Compound; Space group; System; Functional; Result
Fe2(SO4)3; R-3; neutral V_O defect; r2SCAN+rVV10; vacancy-induced change in total magnetic moment 0.00 μB
AlTi36N40; P4; -; DFT-r2SCAN; V/N 10 A^3/atom
PdGaGeIr2SiTe3; P21/c; -; rev-vdW-DF2; calculated VBM–CBM gap 0.3 eV
(0001) Ta3C2 surface; P63mc; -; DFT-r2SCAN; specific surface energy 2.7 J m-2
ZnV7O16; Pm; -; DFT-r2SCAN; magnetic moment per atom 0.2 μ_B/atom
CuMgInTe3; Cm; -; r2SCAN+rVV10; "mass density 5.22 g cm⁻³; energy above the lowest-energy combination of other phases 27 meV atom⁻¹; cohesive energy per atom 3.22 eV atom⁻¹"
CsBiO2; C2/c; -; DFT-HSE06; calculated VBM–CBM gap 3.4 eV
Lu11Y11Ag2O36; P1; -; DFT-HSE06; calculated E_gap with SO coupling 1.84 eV
ZnNiP2S6; C2; -; r2SCAN+rVV10; magnetic moment per atom 0.0 μ_B/atom
RbY7Te20; C2/c; -; r2SCAN+rVV10; E_form -1.1 eV atom⁻¹
WTeO6; R-3; -; DFT-HSE06; magnetic moment per atom 0.0 μ_B/atom
Ba2CuPaO6; Fm-3m; -; DFT-r2SCAN; magnetic moment per atom 0.0 μ_B/atom